Computed values

| Compound | Space group | Case | Method | Remark | Result | observed |
|---|---|---|---|---|---|---|
| InAlN2 | P3m1 | - | DFT-LDA | - | calculated maximum gap around the Fermi energy 0.985 eV; calculated highest occupied to lowest unoccupied eigenvalue gap 0.985 eV | Al0.5In0.5N (alloy, wurtzite, P63mc): optical gap = 2.56 eV (film, sputtered on sapphire, degenerate n-type 10^20-10^21 cm-3, Burstein-Moss shifted) |
| zinc-blende CdSe | F-43m | neutral O interstitial, 32-atom cell | RPBE | - | calculated maximum gap around the Fermi energy 0.487 eV; calculated highest occupied to lowest unoccupied eigenvalue gap 0.487 eV | undoped CdSe (sphalerite, F-43m): band gap = 1.7 eV (300 K, direct) |
| stannite-type Cu2ZnSnS4 | - | - | HSEsol | doubtful | calculated maximum gap around the Fermi energy 0.941 eV | - |
| SnSb2Te4 | - | substitutional In impurity at the Sn site in a sheet, 1 in 4 | PBE+D3 | - | calculated maximum gap around the Fermi energy 0.388 eV; calculated highest occupied to lowest unoccupied eigenvalue gap 0.000 eV | - |
| Al4Sb3P | P-43m | - | GGA-PBE | - | calculated maximum gap around the Fermi energy 0.809 eV; calculated highest occupied to lowest unoccupied eigenvalue gap 0.809 eV | - |
| Ga4P3As | P-4m2 | Al substituting for Ga (next to 2 As and 2 P), 1 in 16 | HSE06@PBE | - | calculated maximum gap around the Fermi energy 2.012 eV; calculated highest occupied to lowest unoccupied eigenvalue gap 2.012 eV | GaP0.75As0.25 (alloy, F-43m): band gap = 2.12 eV (300 K, indirect, single-crystal epitaxial film, optical measurement) |
| tetragonal TlInSe2 | - | - | RPBE | - | calculated maximum gap around the Fermi energy 0.550 eV; calculated highest occupied to lowest unoccupied eigenvalue gap 0.550 eV | band gap = 1.21 eV (single crystal, indirect) |
| GeSb2Se4 | - | sheet | PBE0@PBE | doubtful: the step to a band edge, which was taken from another method's bands, may not hold here | calculated maximum gap around the Fermi energy 0.951 eV; calculated highest occupied to lowest unoccupied eigenvalue gap 0.951 eV | - |
| GeSi11 | P3m1 | substitutional As impurity at the Si site (site 3 of 11), 1 in 33 | r2SCAN meta-GGA | - | calculated maximum gap around the Fermi energy 0.337 eV; calculated highest occupied to lowest unoccupied eigenvalue gap 0.000 eV | - |
| TiO2 | I4/mmm | Cl substituting for O (2-fold site), 6.25% Cl | GGA-PBEsol | - | calculated maximum gap around the Fermi energy 1.335 eV; calculated highest occupied to lowest unoccupied eigenvalue gap 0.000 eV | undoped TiO2 (phase not stated): band gap = 3.0 eV (bulk) |
| Ge3Si13 | P1 | - | GGA-PBEsol | - | calculated maximum gap around the Fermi energy 0.438 eV; calculated highest occupied to lowest unoccupied eigenvalue gap 0.438 eV | - |
| MgP2Mo2O10 | P1 | neutral missing P atom (site 1 of 2), 30-atom cell | HSE06@PBE | - | calculated maximum gap around the Fermi energy 2.469 eV; calculated highest occupied to lowest unoccupied eigenvalue gap 1.061 eV; net spin magnetization integrated over the cell 3 Bohr magnetons; highest spin magnetic moment among all atomic sites 0.788 Bohr magnetons | - |